Simulation summary

Within r²SCAN+rVV10, the hydroxylated MgO(111) surface (13.1 bridging OH per nm²) after substitution of 9.8 OH per nm² with Br (in-plane supercell area: 0.92 nm2) (remark: a rebuilt layer, which a real surface needn't reach; from a provisional projection) is found to have an average Mg-O back-bond ICOHP before surface modification (bonds that stay intact, surface Mg that receives 1 added Br) of -1.39 eV and a mean ICOHP of the intact Mg–O back bonds after modification, for surface Mg bonded to 1 added Br of -1.46 eV. initially bare tetragonal SrTiO3(001), SrO-ended, after replacing 2.5 O per nm² by 2 Br each (1.21 nm² cell) was studied in r²SCAN+rVV10 (remark: a rebuilt layer, which a real surface needn't reach; from a provisional projection), where its average Ti-O back-bond ICOHP before surface modification (bonds that stay intact, surface Ti that receives 1 added Br) equals -4.44 eV and its mean ICOHP of the intact Ti–O back bonds after modification, for surface Ti bonded to 1 added Br equals -5.10 eV. Within r²SCAN+rVV10, initially bare α-Al2O3(0001), after replacing 7.3 O per nm² by S (1.37 nm² cell) (remark: a rebuilt layer, which a real surface needn't reach; from a provisional projection) is found to have an average Al-O back-bond ICOHP before surface modification (bonds that stay intact, surface Al that receives 1 added S) of -5.02 eV and a mean ICOHP of the intact Al–O back bonds after modification, for surface Al bonded to 1 added S of -5.29 eV.